{"compound": "WAs", "space_group": "P6₃mc", "method": "SCAN", "remark": "doubtful: it includes the strain energy of another functional's geometry", "formation energy per atom [eV/atom]": 0.52}
{"compound": "HfAl₂SrO₆", "space_group": "P4/mmm", "system": "external pressure of 2 GPa", "method": "PBE", "computed direct gap Eg,dir [eV]": 2.886}
{"compound": "MoWSe₄", "space_group": "P3̄m1", "method": "LDA", "electron band mass [m0]": 0.57}
{"compound": "Co₃Rh", "space_group": "Pmm2", "system": "+3% [001] uniaxial strain", "method": "PBE", "cell volume per atom [Å³/atom]": 12.0}
{"compound": "Mn₃TiO₆", "space_group": "R3", "method": "LDA", "remark": "doubtful: it includes the strain energy of another functional's geometry", "formation energy per atom [eV/atom]": -2.32}
{"compound": "Co₄NaKSe₄", "space_group": "C2/m", "system": "-0.75% (001) biaxial strain", "method": "PBE", "maximum first-shell Co–neighbour separation r_max [Å]": 2.364, "perpendicular strain ε⊥ along the (001) normal [%]": 0.529}
{"compound": "Zn₂Cd₃SnO₆", "space_group": "P3m1", "method": "LDA", "density of electronic states g(E) within roughly 0.4 eV on either side of the Fermi level [states/eV per atom]": 0.071}
{"compound": "SiGe2C", "space_group": "P-4m2", "system": "+1.5% uniaxial strain along [100]", "method": "revPBE", "density of electronic states g(E) within roughly 0.2 eV on either side of the Fermi level [states/eV per atom]": 0.066}
{"compound": "GeSiO₄", "space_group": "Cmmm", "system": "+2% [100] uniaxial strain", "method": "rigid-ion Morse (force field)", "cell volume per atom [Å³/atom]": 9.0}
{"compound": "CoZnO2", "space_group": "Cm", "method": "PBEsol", "remark": "doubtful", "density of electronic states g(E) within roughly 0.4 eV on either side of the Fermi level [states/eV per atom]": 0.361}
{"compound": "Pt2GeSi", "space_group": "P21/m", "system": "+0.5% biaxial strain in the (001) plane", "method": "PBEsol", "cell volume per atom [Å³/atom]": 15.6}
{"compound": "KLaHf2O6", "space_group": "Amm2", "method": "PBE", "cell volume per atom [Å³/atom]": 14.1}